DFT results

When Y8As3PS3 [R-3m] is calculated with DFT (LDA), the density of states N(E) averaged over approximately EF ± 0.4 eV is 0.377 states/eV per atom. When ScBaP2O8 [P-3m1] is calculated with DFT-PBEsol, the density of states N(E) averaged over approximately EF ± 0.4 eV is 0.659 states/eV per atom. When a neutral nitrogen interstitial (N_i) in Zr-Mn-Pt compound Zr2MnPt9 [P4/mmm] (calculated in a cell of 24 atoms) is calculated with r2SCAN+rVV10, the density of states N(E) averaged over approximately EF ± 0.4 eV is 0.388 states/eV per atom, the DOS spin polarization near EF is 0.20 % and the total spin moment ms of the cell is 9.101 μ_B. We ran HSE12 on substitutional mercury on the aluminum site (Hg_Al) in MoSi2-type AlAu2 [I4/mmm] (1 in every 9 substituted) and found that its density of states N(E) averaged over approximately EF ± 0.4 eV is 0.208 states/eV per atom. When substitutional lead on the copper site (Pb_Cu) (6-fold site) in calcium copper phosphide CaCu4P2 [R-3m] (1 in every 16 substituted) is calculated with r2SCAN+rVV10, the density of states N(E) averaged over approximately EF ± 0.4 eV is 0.173 states/eV per atom. We ran optB88-vdW on neutral antisite tin on the niobium sublattice (Sn_Nb) (site 2 of 2) in tin zirconium niobium sulfide SnZrNb2S8 [P2/m] (calculated in a cell of 24 atoms) and found that its density of states N(E) averaged over approximately EF ± 0.4 eV is 0.387 states/eV per atom. When substitutional potassium on the barium site (K_Ba) in Ba-Sr-Ca-Cu compound BaSrCa2Cu [P2/m] (1 in every 6 substituted) is calculated with DFT (r2SCAN), the density of states N(E) averaged over approximately EF ± 0.4 eV is 0.941 states/eV per atom. When TiVGe [I4/mmm] is calculated with HISS, the density of states N(E) averaged over approximately EF ± 0.4 eV is 0.423 states/eV per atom. When substitutional palladium on the copper site (Pd_Cu) in Ta-Rh-Cu compound TaRhCu4 [F-43m] (dopant: Pd, 25%) is calculated with optB86b-vdW, the density of states N(E) averaged over approximately EF ± 0.4 eV is 0.564 states/eV per atom. When neutral antisite hafnium on the titanium sublattice (Hf_Ti) in hafnium titanium nitride HfTiN2 [R3m] (calculated in a cell of 28 atoms) is calculated with hybrid DFT (HSE06), the density of states N(E) averaged over approximately EF ± 0.4 eV is 0.277 states/eV per atom. We ran r2SCAN+rVV10 on a neutral selenium vacancy defect (Vac_Se) (site 3 of 3) in palladium niobium selenide PdNb2Se6 [C2/m] (calculated in a cell of 27 atoms) and found that its density of states N(E) averaged over approximately EF ± 0.4 eV is 0.305 states/eV per atom. We ran rev-vdW-DF2 on a neutral scandium vacancy defect (Vac_Sc) (next to 11 Sc and 1 Ta) in Sc-Ta compound Sc8Ta [I4/mmm] (calculated in a cell of 27 atoms) and found that its density of states N(E) averaged over approximately EF ± 0.4 eV is 1.570 states/eV per atom. We ran HSE03 on substitutional gallium on the boron site (Ga_B) in FeB-type titanium monoboride (dopant: Ga, 6.25%) and found that its density of states N(E) averaged over approximately EF ± 0.4 eV is 0.396 states/eV per atom. We ran HSEsol+SOC on the cobalt nickel platinum boride Co2NiPtB4 [Cm] and found that its density of states N(E) averaged over approximately EF ± 0.4 eV is 0.264 states/eV per atom. When a neutral C interstitial in Hf3Nb3TiC7 [Cm] (42-atom cell) is calculated with hybrid DFT (HSE06), the density of states N(E) averaged over approximately EF ± 0.4 eV is 0.202 states/eV per atom. When Sr2AgCu3Sb4 [P-4m2] is calculated with DFT-PBEsol, the density of states N(E) averaged over approximately EF ± 0.4 eV is 0.297 states/eV per atom. We ran hybrid DFT (HSE06) on Nb2Ta4Si2C7P [Cm] (middle one of the dopant pairs) and found that its density of states N(E) averaged over approximately EF ± 0.4 eV is 0.251 states/eV per atom. When a neutral antimony vacancy defect (Vac_Sb) (site 1 of 2) in Sc4Sb3Te [Cmmm] (calculated in a cell of 32 atoms) is calculated with DFT (r2SCAN), the density of states N(E) averaged over approximately EF ± 0.4 eV is 0.419 states/eV per atom. When substitutional beryllium on the indium site (Be_In) in InTi2N MAX phase (1 in every 8 substituted) is calculated with PBEsol+U+SOC, the density of states N(E) averaged over approximately EF ± 0.4 eV is 0.498 states/eV per atom. When Cu4La2GeSb3 [P-4m2] is calculated with rev-vdW-DF2, the density of states N(E) averaged over approximately EF ± 0.4 eV is 0.234 states/eV per atom. We ran DFT-PBEsol on a neutral native strontium interstitial (Sr_i) in strontium hafnium nitride SrHf3N4 [P6_3/mmc] (calculated in a cell of 48 atoms) and found that its density of states N(E) averaged over approximately EF ± 0.4 eV is 0.226 states/eV per atom. When neutral antisite lanthanum on the indium sublattice (La_In) (8-fold site) in La-Zn-In compound La3Zn8In3 [C2/m] (calculated in a cell of 28 atoms) is calculated with optPBE-vdW, the density of states N(E) averaged over approximately EF ± 0.4 eV is 0.584 states/eV per atom. When a neutral magnesium vacancy defect (Vac_Mg) in Ca-Mg-Sn compound CaMg4Sn3 [P4/mmm] (calculated in a cell of 32 atoms) is calculated with HSE12s, the density of states N(E) averaged over approximately EF ± 0.4 eV is 0.195 states/eV per atom. We ran r2SCAN+D3(BJ) on Pt3Se4Te2 [R3] and found that its density of states N(E) averaged over approximately EF ± 0.4 eV is 0.290 states/eV per atom. We ran optB88-vdW on the lanthanum palladium zinc germanide La2Pd3ZnGe4 [P-4m2] and found that its density of states N(E) averaged over approximately EF ± 0.4 eV is 0.427 states/eV per atom. We ran SG4 on the calcium iridium germanide Ca3Ir4Ge4 [I-43m] and found that its density of states N(E) averaged over approximately EF ± 0.4 eV is 0.423 states/eV per atom. We ran HLE17 on Ti4C3As [P6_3/mmc] and found that its density of states N(E) averaged over approximately EF ± 0.4 eV is 0.392 states/eV per atom. When Ge substituting for Sb in YGa2Sb [P4/mmm] (1 in 8) is calculated with r2SCAN+SOC, the density of states N(E) averaged over approximately EF ± 0.4 eV is 0.364 states/eV per atom. We ran hybrid DFT (HSE06) on Ni2SnAs [Pmmn] and found that its density of states N(E) averaged over approximately EF ± 0.4 eV is 0.332 states/eV per atom. We ran DFT (r2SCAN) on Sn substituting for Cu in Pt7Cu [Fm-3m] (12.5% Sn) and found that its density of states N(E) averaged over approximately EF ± 0.4 eV is 1.078 states/eV per atom. We ran DFT (LDA) on the magnesium ruthenium iridium germanide MgRuIrGe [F-43m] and found that its density of states N(E) averaged over approximately EF ± 0.4 eV is 0.475 states/eV per atom. We ran r2SCAN+SOC on Ag substituting for Zn (9-fold site) in LaRh2Zn5 [Immm] (1 in 20) and found that its density of states N(E) averaged over approximately EF ± 0.4 eV is 0.439 states/eV per atom.